Simulation summary

melt-quenched amorphous InGaZnO4 (quench rate 3 K/ps), In atom (neighbours O at 2.08, 2.14, 2.15, 2.22, 2.24 and 2.30 Å; nearest metal Zn at 2.92 Å; 4.73 Å from the defect) at an O vacancy (charge +1; the missing O was bonded to 1 Ga and 2 Zn; nearest metals Ga at 1.8 Å, Zn at 2.1 Å, Zn at 2.1 Å, Zn at 3.2 Å and Zn at 3.5 Å)
functional: r²SCAN
remark: not checked against measurements; a learned potential made the glass; this method's Ga and In couplings were 30 to 70% too small in two measured radicals; the isotropic part lacks core polarization; this form is never the stable one in HSE06
isotropic ¹¹⁵In HFCC: 89.8 MHz
smallest-magnitude eigenvalue of the In-115 hyperfine matrix: 88.8 MHz
¹¹⁵In HFCC (intermediate-magnitude principal component): 89.4 MHz
principal ¹¹⁵In hyperfine coupling constant of greatest magnitude: 91.2 MHz